Calculated properties

- gaseous GaCl2(OH2), name: aquadichlorogallium: binary-encounter-Bethe (BEB) theory on Hartree-Fock orbitals with an ωB97M-V threshold (remark: not checked against measurements) total electron ionization cross section at 10 eV 0.161 Å², total electron ionization cross section at 12 eV 0.383 Å², total electron ionization cross section at 15 eV 1.78 Å², total electron ionization cross section at 20 eV 4.36 Å², total electron ionization cross section at 30 eV 7.81 Å², total electron ionization cross section at 50 eV 10.7 Å²
- first transition state in the aqueous cleavage of the Ge-N bond of Ge(OH)3-NHGe(OH)3 (a cluster model of the oxidised surface of a nitride of Ge) by HF with H3O⁺, 3 further explicit waters, etchant at 1 mol/L, its parts already together, associative path; at this point: Ge-F forms: ωB97M-V/SMD//B3LYP-D4 Wiberg bond order between the central Ge and the leaving N 0.58, intrinsic atomic orbital (IAO) charge on the Ge center 1.76 e, net atomic charge of the leaving N from IAO population analysis -0.89 e, Wiberg bond order (WBO) of the forming germanium–fluorine bond 0.11
- Y3WB7 (space group Cmcm, #63), r2SCAN structure, axes a < c < b: hybrid DFT (HSE06) a-axis ρ₀λ figure of merit in the constant-mean-free-path approximation 58.4 ×10⁻¹⁶ Ω m², b-axis ρ₀λ figure of merit in the constant-mean-free-path approximation 96.2 ×10⁻¹⁶ Ω m², c-axis ρ₀λ figure of merit in the constant-mean-free-path approximation 90.9 ×10⁻¹⁶ Ω m², ρλ product (constant mean free path, from the direction-averaged conductivity) 77.9 ×10⁻¹⁶ Ω m²
- charge-compensated Al/Gd co-doped polar orthorhombic HfO2 (Pca2_1) with Al on 3.12% and Gd on 3.12% of cation sites and vacancies on 1.56% of O sites, stress-free, one quasi-random Hf30AlGdO63 cell, single domain, axis 1 the long one and 3 along the polarization as counted from fluorite: DFT (r2SCAN) (remark: not checked against measurements) piezoelectric modulus d33 -1.8 pm/V, piezoelectric modulus d31 -5.0 pm/V, piezoelectric modulus d32 -1.3 pm/V, piezoelectric modulus d15 -4.0 pm/V, piezoelectric modulus d24 7.7 pm/V, effective piezoelectric coefficient d33,f of a clamped film along c -3.44 pm/V
- Cl⁺ fragment ion production via e⁻ + HfCl4(OH2) → HfCl3(OH2) + Cl⁺ + 2e⁻ in the gas phase: B2GP-PLYP-D3(BJ)//ωB97X-D3(BJ) (remark: not checked against measurements) Eth (thermochemical, 0 K) 18.07 eV
- CO2 on AlN(0001) with the top Al atoms 75% NH2- and 25% NH3-covered, coverage 1.00 per nm², reacted: CH2NO2 (with NH2 from the surface, on Al): HSE06-D3//r2SCAN+rVV10 (remark: not checked against measurements; the slab has an unscreened polarization field; other products may be lower) reaction energy for chemisorption from the gas, with reaction at the surface (negative = exothermic) -1.01 eV
- dissociation of adsorbed cyclo[CH2CH2CH2CH2CHCH] into cyclo[CH2CH2CH2CHCHCH]* and H* on Mo(110): optB88-vdW//rev-vdW-DF2 (remark: the same calculation in rev-vdW-DF2 missed its lab check) activation barrier relative to the adsorbed reactant 0.24 eV, Ea,app (from the gas-phase reactant) -1.38 eV
- gaseous MgH(vinyl)⁺, doublet, cation of: hydrido(vinyl)magnesium: ωB97X-D3(BJ) Mg Hirshfeld charge 0.79 e, Hirshfeld net atomic charge of the lone H substituent at the central Mg -0.17 e, sum of Hirshfeld atomic charges over the vinyl group 0.38 e, Hirshfeld spin density on Mg 0.07, Hirshfeld spin density on the terminal H of the central Mg atom 0.02, Hirshfeld ρ_spin(vinyl) 0.91